Calculated properties

PBEsol against the same mixture relaxed again run on monoclinic AlAu6Ta2 (space group C2/m, no. 12), compare: mixture finished: E(compound) − E(competing-phase mixture) in PBEsol = 3 meV/atom
r2SCAN+rVV10 run on BAs (space group R-3m) finished: incompressibility = 136 GPa; vs observed: BAs (cubic, F-43m): bulk modulus 148 GPa
r2SCAN run on orthorhombic Co2N3Ta (space group Cmc21, no. 36) finished: ρ = 7.89 g/cm3, E_coh per atom = 5.69 eV/atom
r2SCAN run on triclinic BiCa3CsO16Ta2Ti3 (space group P-1, no. 2) finished: modulus of rigidity = 59 GPa, Young's modulus of elasticity = 149 GPa
r2SCAN run on tetragonal Co2InTh2 (space group P4/mbm, no. 127) finished: volume per atom = 21.9 Å³ per atom
r2SCAN+rVV10 run on orthorhombic GaIn5KPt3(001) (space group Pmmn, no. 59) finished: WF = 1.79 eV
HSE06 run on monoclinic Au2LiO4Ta (space group C2/c, no. 15) finished: volume per atom = 13.0 Å³ per atom
r2SCAN run on orthorhombic CaNiO3 (space group Pnma, no. 62) finished: modulus of rigidity = 91 GPa, Young's modulus of elasticity = 233 GPa